When a neutral Pt vacancy defect (Vac_Pt) (next to 6 Se) in trigonal Sn2Pt2S3Se5 (space group P3m1, trigonal) (48-atom supercell, referenced to the pure elements) is calculated with MS-PBEl (remark: doubtful: it includes the strain energy of another functional's geometry), the E_form is 3.67 eV.
We ran DFT-PBEsol on a neutral Ga-on-Hf antisite (site 1 of 2) in Hf4GaAsN2 (space group P-6m2) (32-atom cell, from the pure elements) and found that its E_form is 4.16 eV.
We ran DFT-PBEsol on a neutral Ni-on-In antisite in NiAu2In (space group P4/mmm) (32-atom cell, from the pure elements) and found that its E_form is 0.77 eV.
When a neutral In vacancy defect (Vac_In) in tetragonal Sc-Pd-In compound ScPd5In2 (space group I4/mmm, tetragonal) (32-atom supercell, referenced to the pure elements) is calculated with hybrid DFT (HSE06) (remark: doubtful: it includes the strain energy of another functional's geometry), the E_form is 1.41 eV.
When a neutral Zr interstitial in Hf4ZrS10 (space group P-3m1) (60-atom cell, from the pure elements) is calculated with SevenNet-0 (machine-learned potential) (remark: doubtful: it includes the strain energy of another functional's geometry), the E_form is -2.17 eV.
When a neutral Y vacancy defect (Vac_Y) in orthorhombic Y-Cu-Ga compound YCu3Ga2 (space group Cmmm, orthorhombic) (36-atom supercell, referenced to the pure elements) is calculated with BEEF-vdW (remark: doubtful: it includes the strain energy of another functional's geometry), the E_form is 3.32 eV.
We ran DFT (r2SCAN) on a neutral Al-on-Co antisite (next to 4 Al, 4 Co and 4 Ni) in RhCo6Ni2Al3 (space group Fmmm) (36-atom cell, from the pure elements) and found that its E_form is -0.66 eV.
We ran hybrid DFT (HSE06) on a neutral N antisite on the B site (N_B) in monoclinic Ga3BN2As2 (space group Cm, monoclinic) (32-atom supercell, referenced to the pure elements) (remark: doubtful: it includes the strain energy of another functional's geometry) and found that its E_form is 4.47 eV.
We ran r2SCAN+SOC on a neutral P vacancy defect (Vac_P) (site 1 of 2) in triclinic In2PSb (space group P1, triclinic) (36-atom supercell, referenced to the pure elements) (remark: doubtful: it includes the strain energy of another functional's geometry) and found that its E_form is 2.07 eV.
We ran hybrid DFT (HSE06) on a neutral Al vacancy (next to 5 Ag and 7 Al) in Ag3Al5 (space group P2/m) (32-atom cell, Ag-rich) (remark: doubtful: it includes the strain energy of another functional's geometry) and found that its E_form is 0.81 eV.
When a neutral Zn antisite on the Cd site (Zn_Cd) (site 1 of 2) in orthorhombic Cd3ZnS2Se2 (space group Cmm2, orthorhombic) (32-atom supercell, referenced to the pure elements) is calculated with r2SCAN+D4 (remark: doubtful: it includes the strain energy of another functional's geometry), the E_form is -0.16 eV.
When a neutral Al vacancy defect (Vac_Al) (next to 2 N) in triclinic Ga2Al2NP3 (space group P1, triclinic) (32-atom supercell, referenced to the pure elements) is calculated with vdW-DF-C09 (remark: doubtful: it includes the strain energy of another functional's geometry), the E_form is 4.14 eV.
When a neutral N interstitial (N_i) in trigonal hafnium cobalt nickel silicide HfCo2NiSi5 (space group P3m1, trigonal) (36-atom supercell, referenced to the pure elements) is calculated with hybrid DFT (HSE06) (remark: doubtful: it includes the strain energy of another functional's geometry), the E_form is -1.14 eV.
When a neutral Hf interstitial in HfTi3N (space group Pmn21) (30-atom cell, from the pure elements) is calculated with DFT-PBEsol, the E_form is 3.19 eV.
We ran DFT (r2SCAN) on a neutral H interstitial in Sc2TiZnN (space group P4/mmm) (30-atom cell, from the pure elements) and found that its E_form is -0.41 eV.
When a neutral Pt antisite on the P site (Pt_P) in monoclinic barium platinum phosphide BaPtP2 (space group P2/m, monoclinic) (32-atom supercell, referenced to the pure elements) is calculated with DFT (r2SCAN), the E_form is 1.06 eV.
We ran revTPSS on a neutral In antisite on the P site (In_P) (next to 4 Al) in orthorhombic indium aluminum phosphide InAl5P6 (space group C222, orthorhombic) (24-atom supercell, referenced to the pure elements) (remark: doubtful: it includes the strain energy of another functional's geometry) and found that its E_form is 4.17 eV.
We ran hybrid DFT (HSE06) on a neutral S vacancy defect (Vac_S) (next to 2 Cu) in monoclinic barium copper hafnium sulfide Ba2Cu2HfS5 (space group C2/m, monoclinic) (30-atom supercell, referenced to the pure elements) (remark: doubtful: it includes the strain energy of another functional's geometry) and found that its E_form is 3.65 eV.
When a neutral S vacancy defect (Vac_S) (next to 3 Cd and 1 Zn) in triclinic Cd4Zn2S3Te3 (space group P1, triclinic) (24-atom supercell, referenced to the pure elements) is calculated with DFT-PBEsol, the E_form is 2.94 eV.
We ran PET-MAD-S 1.6 (machine-learned potential) on a neutral Ta vacancy in TaMo2 (space group P-3m1) (36-atom cell, Mo-rich) and found that its E_form is 3.99 eV.
We ran MS2 on a neutral Si self-interstitial (Si_i) in hexagonal magnesium silicide Mg2Si (space group P-62m, hexagonal) (supercell size: 54 atoms, chemical potential limit: Mg-rich) (remark: doubtful: it includes the strain energy of another functional's geometry) and found that its E_form is -0.58 eV.
We ran hybrid DFT (HSE06) on a neutral Se self-interstitial (Se_i) in hexagonal lanthanum lead selenide La5Pb3Se (space group P6_3/mcm, hexagonal) (36-atom supercell, referenced to the pure elements) (remark: doubtful: it includes the strain energy of another functional's geometry) and found that its E_form is -1.49 eV.
When a neutral C interstitial (C_i) in tetragonal SrRu2BGe2 (space group P4/mmm, tetragonal) (24-atom supercell, referenced to the pure elements) is calculated with DFT-PBEsol, the E_form is 1.88 eV.
When a neutral H interstitial (H_i) in rhombohedral In4NAs2Sb (space group R3m, rhombohedral) (32-atom supercell, referenced to the pure elements) is calculated with DFT-PBEsol, the E_form is -1.49 eV.
We ran rev-vdW-DF2 on a neutral Pt vacancy (next to 6 S) in Hf3Pt2S3Se7 (space group P3m1) (45-atom cell, from the pure elements) and found that its E_form is 4.11 eV.
We ran hybrid DFT (HSE06) on a neutral S vacancy defect (Vac_S) (site 2 of 4) in triclinic Cd7HgS4Se4 (space group P1, triclinic) (32-atom supercell, referenced to the pure elements) (remark: doubtful: it includes the strain energy of another functional's geometry) and found that its E_form is 2.27 eV.
We ran MACE-MPA-0 (machine-learned potential) on a neutral O interstitial (O_i) in rhombohedral Cd2SSe (space group R3m, rhombohedral) (48-atom supercell, referenced to the pure elements) and found that its E_form is -0.27 eV.
When a neutral O vacancy defect (Va_O) (site 6 of 6) in monoclinic gadolinium vanadium oxide Gd5V2O12 (space group C2, monoclinic) (38-atom supercell, referenced to the pure elements) is calculated with DFT (r2SCAN) (remark: doubtful: it includes the strain energy of another functional's geometry), the E_form is 4.34 eV.
When a neutral N interstitial in Ga2Al3N5 (space group R3m) (40-atom cell, from the pure elements) is calculated with r2SCAN+D3(BJ)-ATM (remark: doubtful: it includes the strain energy of another functional's geometry), the E_form is 4.67 eV.
We ran hybrid DFT (HSE06) on a neutral Ca vacancy defect (Vac_Ca) in cubic Ba-Ca-Pd compound BaCa3Pd (space group Pm-3m, cubic) (35-atom supercell, referenced to the pure elements) (remark: doubtful: it includes the strain energy of another functional's geometry) and found that its E_form is 1.22 eV.
We ran PET-OMAD-S (machine-learned potential) on a neutral In antisite on the As site (In_As) in monoclinic InGa3As2Sb2 (space group C2, monoclinic) (32-atom supercell, referenced to the pure elements) and found that its E_form is 1.80 eV.
When a neutral Zr vacancy defect (Vac_Zr) (site 1 of 2) in trigonal zirconium titanium niobium nitride Zr2TiNb3N6 (space group P3m1, trigonal) (48-atom supercell, referenced to the pure elements) is calculated with DFT-PBEsol, the E_form is 3.41 eV.